Calculated properties

ScLuB4 [Pmmm] / LDA / mean density of states in a window of roughly ±0.4 eV centred on E_F: 0.294 states/eV per atom / enthalpy of mixing ΔH_mix from the P6/mmm end members ScB2 and LuB2: 8.253 meV per atom
Hf3TaSe6Te2 [P2/m] / r2SCAN+D3(BJ) / mean density of states in a window of roughly ±0.4 eV centred on E_F: 0.282 states/eV per atom
In2B4As3Sb3 [P3m1] / PBEsol / mean density of states in a window of roughly ±0.4 eV centred on E_F: 0.133 states/eV per atom / G_Hill: 41.63 GPa / Young's modulus (Voigt–Reuss–Hill average): 106.6 GPa / elastic constant C11: 140.5 GPa / elastic constant C12: 41.05 GPa / elastic constant C13: 44.41 GPa
GaNi2Co [P4/mmm] / HSE06 / mean density of states in a window of roughly ±0.4 eV centred on E_F: 0.347 states/eV per atom / degree of spin polarisation around E_F: -21.62 % / largest on-site spin moment: 2.066 Bohr magnetons
Zr2CO [P4mm], same cell size and shape as Zr2CN / LDA / mean density of states in a window of roughly ±0.4 eV centred on E_F: 0.318 states/eV per atom
Ga5B2As4Sb3 [R3m] / PBEsol / mean density of states in a window of roughly ±0.4 eV centred on E_F: 0.082 states/eV per atom
CdMgLa10 [I4/mmm] / r2SCAN / mean density of states in a window of roughly ±0.4 eV centred on E_F: 1.349 states/eV per atom
Ga4Al2Sb5As [C222] / PBEsol / mean density of states in a window of roughly ±0.4 eV centred on E_F: 0.389 states/eV per atom / frequency of the highest optical mode at Γ in the computed cell: 266.2 cm^-1
AgZn3Ca6Ba2 [I4mm] / r2SCAN+SOC / mean density of states in a window of roughly ±0.4 eV centred on E_F: 0.823 states/eV per atom
Ti3ZrS7Se [P3m1] / rVV10 / mean density of states in a window of roughly ±0.4 eV centred on E_F: 0.313 states/eV per atom / G_Hill: 25.82 GPa / Young's modulus (Voigt–Reuss–Hill average): 63.86 GPa / elastic constant C11: 131.6 GPa / elastic constant C12: 29.84 GPa / elastic constant C13: 12.39 GPa
Al3Ni4Nb2Ge3 [I4/mmm], P = 20 GPa / MS-B86bl / mean density of states in a window of roughly ±0.4 eV centred on E_F: 0.307 states/eV per atom
Au3AgNb [Cm] / r2SCAN+SOC / mean density of states in a window of roughly ±0.4 eV centred on E_F: 0.694 states/eV per atom / enthalpy of mixing ΔH_mix from the I4/m end members NbAu4 and NbAg4: -43.67 meV per atom
Ni6Zr2HfSc3 [C2/m] / vdW-DF3-opt1 / mean density of states in a window of roughly ±0.4 eV centred on E_F: 0.887 states/eV per atom
Ge3La2S6 [R3m] / vdW-DF2 / mean density of states in a window of roughly ±0.4 eV centred on E_F: 0.288 states/eV per atom
Sn2Ca [P21/m] / PBEsol / mean density of states in a window of roughly ±0.4 eV centred on E_F: 0.542 states/eV per atom
Au3Sn2Pb [R32] / r2SCAN / mean density of states in a window of roughly ±0.4 eV centred on E_F: 0.345 states/eV per atom
Pd2Ag2Ga [Fmmm] / r2SCAN-L / mean density of states in a window of roughly ±0.4 eV centred on E_F: 0.284 states/eV per atom
L10 MnPt, +1.6% [001] uniaxial strain / PBEsol (remark: doubtful: the run may have ended in a false, metastable or unconverged electronic or spin state) / mean density of states in a window of roughly ±0.4 eV centred on E_F: 0.636 states/eV per atom / frequency of the highest optical mode at Γ in the computed cell: 229.8 cm^-1 / largest on-site spin moment: 3.497 Bohr magnetons; vs experimental value: unstrained MnPt (P4/mmm): ordered moment = 4.3 μB (for Mn, atomically ordered)
GaCu2Mg [C2/m] / PBEsol / mean density of states in a window of roughly ±0.4 eV centred on E_F: 0.270 states/eV per atom
InGa5NPBi4 [Pmm2], on the lattice of InGa5NPSb4 / LDA / mean density of states in a window of roughly ±0.4 eV centred on E_F: 0.112 states/eV per atom
Sn2SiC [P3m1] / r2SCAN / mean density of states in a window of roughly ±0.4 eV centred on E_F: 0.153 states/eV per atom / frequency of the highest optical mode at Γ in the computed cell: 543.1 cm^-1
Ni2PtAg3Bi6 [R-3], +1% biaxial strain in the (0001) plane, other dimensions held / PBEsol / mean density of states in a window of roughly ±0.4 eV centred on E_F: 0.418 states/eV per atom / E_strained − E_unstrained: 2.739 meV per atom / average in-plane stress (tensile positive): 1.846 GPa
Co2LaSi2 [Fmmm] / mBEEF / mean density of states in a window of roughly ±0.4 eV centred on E_F: 0.621 states/eV per atom
Al2ZrSr2BaO9 [P-3m1], (0001) biaxial strain, ε = -0.5% / r2SCAN / mean density of states in a window of roughly ±0.4 eV centred on E_F: 0.618 states/eV per atom / E_strained − E_unstrained: 0.590 meV per atom / average in-plane stress (tensile positive): -1.563 GPa
NbWIrO9 [P3m1] / vdW-DF2 / mean density of states in a window of roughly ±0.4 eV centred on E_F: 0.380 states/eV per atom
GaAl5N3As3 [P3m1] / HSE06 / mean density of states in a window of roughly ±0.4 eV centred on E_F: 0.047 states/eV per atom
FeSc [Pm-3m] / r2SCAN / mean density of states in a window of roughly ±0.4 eV centred on E_F: 1.406 states/eV per atom / degree of spin polarisation around E_F: -67.09 % / largest on-site spin moment: 2.624 Bohr magnetons
Ga2Sr3Se6 [I4/mmm] / HSE06 / mean density of states in a window of roughly ±0.4 eV centred on E_F: 0.151 states/eV per atom
Au2Ca2AsP [Cm] / HISS / mean density of states in a window of roughly ±0.4 eV centred on E_F: 0.152 states/eV per atom / enthalpy of mixing ΔH_mix from the P-6m2 end members CaAuAs and CaAuP: -0.019 meV per atom
NiIn2 [I4/mcm] / r2SCAN+rVV10 / mean density of states in a window of roughly ±0.4 eV centred on E_F: 0.467 states/eV per atom
InNb2Hf2 [I4/mmm] / r2SCAN / mean density of states in a window of roughly ±0.4 eV centred on E_F: 0.838 states/eV per atom
AgKTe [P-62m] / LDA / mean density of states in a window of roughly ±0.4 eV centred on E_F: 0.178 states/eV per atom